{"formula": "monoclinic PdSe2", "sg": "P21/c", "case": "Co_Pd, 1 out of 12", "xc": "HSE06", "remark": "doubtful: it includes the strain energy of another functional's geometry", "substitution energy E_sub [eV]": 3.1}
{"formula": "9R-BaRuO3", "sg": "R-3m", "case": "Na substituting for Ba (site 2 of 2), 1 in 6", "xc": "PBEsol", "substitution energy E_sub [eV]": 3.4}
{"formula": "hexagonal CrNi5", "sg": "P-62m", "case": "Al_Ni (next to 3 Cr and 9 Ni), 1 out of 30", "xc": "PBEsol", "substitution energy E_sub [eV]": -0.8}
{"formula": "rhombohedral Na2AgPbCl6", "sg": "R3", "case": "F_Cl (site 2 of 2), 1 out of 24", "xc": "HSE06", "remark": "doubtful: it includes the strain energy of another functional's geometry", "substitution energy E_sub [eV]": -1.9}